Simulation summary

Crystal, Symmetry, System, Functional, Remark, Result, measured
CsCl-type YAl, -, -, DFT (LDA), -, volume 22.0 Å³/atom, -
Au1 Cu1 Sb4, "Fdd2, No. 43", -, r²SCAN+SOC, -, volume 24.7 Å³/atom, -
Cu3 La2 O6 Y1, "C2/m, No. 12", -, DFT (r2SCAN), -, static dielectric constant 11.8, -
Ba1 Ga2 Ir1 Rh1, "I-4m2, No. 119", -, r²SCAN+rVV10+SOC, -, electronic density of states near the Fermi level (within about 0.2 eV) 0.299 states/eV per atom, -
P2 Pb1 Zn1, "P-4m2, No. 115", -, PET-MAD-S 1.6 (machine-learned potential), -, c44 41.64 GPa; Poisson's ratio (Voigt–Reuss–Hill average) 0.286; longitudinal wave velocity of the polycrystalline aggregate 4.302 km s⁻¹; polycrystalline shear wave velocity 2.353 km s⁻¹; Debye temperature from elastic constants 270.8 K, -
alpha-CF4, "C2/c, No. 15", -, rVV10, -, frequency of the lowest Γ-point optical mode (negative values denote imaginary frequencies) 37.49 cm^-1, -
Pt2 Se4 Te2 Ti1, "P-3m1, No. 164", -, rVV10, -, electronic density of states near the Fermi level (within about 0.2 eV) 0.404 states/eV per atom; spin polarisation near the Fermi level 50.46 %; modulus of rigidity (Hill average) 25.22 GPa; Young's modulus E in the Hill approximation 64.46 GPa; c11 120.7 GPa; c12 40.92 GPa, -
Al2 Ga1 La2 Sn1, "Amm2, No. 38", -, MACE-MPA-0 (machine-learned potential), -, highest Gamma-point phonon wavenumber of the calculated cell 346.3 cm^-1, -
Mo6 Ni1 Rh1, "Pm-3, No. 200", -, MACE-MPA-0 (machine-learned potential), -, modulus of rigidity (Hill average) 86.00 GPa; Young's modulus E in the Hill approximation 234.0 GPa; c11 444.1 GPa; c12 197.1 GPa; c44 67.26 GPa; Poisson's ratio (Voigt–Reuss–Hill average) 0.360, -
Ta2 Tl1, "I4/mmm, No. 139", -, DFT (r2SCAN), -, density 16.09 g/cc; mean nearest-neighbour distance 2.875 Å; length of lattice vector a 3.511 Å; c-axis length 9.481 Å; Ta-site bond length averaged over the 9 nearest neighbours 2.924 Å, -
Co2 Sn1 Zn1, "I4/mmm, No. 139", -, vdW-DF, -, electronic density of states near the Fermi level (within about 0.4 eV) 0.682 states/eV per atom; spin polarisation near the Fermi level 7.74 %; maximum site-projected spin moment 0.249 μ_B, -
Hf1 Ti3 Zn4, "I4/mmm, No. 139", -, SevenNet-l3i5 (machine-learned potential), doubtful: it relaxed to a cell whose proportions differ from the given one's by over 8%, volume 16.3 Å³/atom, -
Be1 Cd1 Se4 Zn2, "R3m, No. 160", -, DSH+SOC, -, calculated min. direct gap 2.435 eV, -
SiO2, P1, -, DFT-PBEsol, -, length of lattice vector a 4.930 Å; length of lattice vector b 7.100 Å; c-axis length 7.108 Å; density 1.936 g/cc; mean nearest-neighbour distance 1.620 Å, "density = 2.281 g/cm³ (α-tridymite, triclinic (pseudo-orthorhombic))"
Au1 Ni1 O2, "P6_3/mmc, No. 194", -, PBEsol+SOC, -, total magnetic moment per atom 0.22 Bohr magnetons per atom, -
Ga1 In1 Li2 Se4, "I-4, No. 82", pressurized to 6 GPa, DFT (r2SCAN), -, relative change in volume ΔV/V_0 -11.69 %, -
Al1 B3 N3 P1, "R3m, No. 160", -, DFT (LDA), -, electronic density of states near the Fermi level (within about 0.2 eV) 0.090 states/eV per atom, -
B1 Ru1, "P-6m2, No. 187", -, rev-vdW-DF2, -, calculated band-gap energy 0.00 eV, -
Ga1 Sb1 Ti6, "Pm-3, No. 200", -, DFT (r2SCAN), doubtful, dimensionless electron–phonon coupling λ_el-ph 0.979; mean free path l_e of conduction electrons at 300 K 1.023 nm, -
In1 Ni1 Ti1, "P6_3/mmc, No. 194", using the TiPtIn cell parameters, DFT (r2SCAN), -, mean nearest-neighbour distance 2.716 Å; Ni-site bond length averaged over the 11 nearest neighbours 2.883 Å, -
Ga1 Ni3, "Pm-3m, No. 221", -, OFR2, -, total magnetic moment per atom 0.21 Bohr magnetons per atom, "Ga1 Ni3 (Pm-3m): saturation moment per atom = 0.122 μB (doped with 1 at.% Fe; printed per Fe atom, magnetization)"
Hg1 Mg1 O2, "R-3m, No. 166", +1.2% [0001] uniaxial strain, DFT-PBEsol, -, E_strain 2.224 meV atom⁻¹; uniaxial stress σ (positive in tension) 4.511 GPa, -
SrMn2Sb2, I4/mmm, at 0.5 GPa, DFT (r2SCAN), -, frequency of the lowest Γ-point optical mode (negative values denote imaginary frequencies) 72.74 cm^-1, -
In1 S3 Sb1, "C2/m, No. 12", biaxially strained by -0.5% in the (100) plane, HSE06+D3(BJ), -, volume 23.0 Å³/atom, -